DFT results

r²SCAN predicts that tetragonal Ga₄Ti₂Hf (#139) has a formation energy from the elements of -0.53 eV atom⁻¹.

r²SCAN predicts that triclinic K₃Si₃B₂O₁₀Cl (#1) has a calculated bandgap energy of 5.81 eV.